Simulation summary

- MgZn2 in C2/c, +1.5% biaxial strain in the (001) plane: r²SCAN DOS near EF (about ±0.2 eV) 0.251 states/eV per atom
- FeGeNi6 in P4/mmm, +1.6% strain along the [001] axis, no transverse cell relaxation: PBEsol DOS near EF (about ±0.2 eV) 0.754 states/eV per atom, electron spin polarization in an energy window around EF -41.50 %, highest spin magnetic moment among all atomic sites 2.898 μB, E_MAE (easy axis > 0) 0.010 meV per atom, volumetric magnetocrystalline anisotropy Kmc (positive for easy axis, negative for easy plane) 0.148 MJ/m³, orbital contribution to the magnetic moment of the most magnetic element 0.051 μB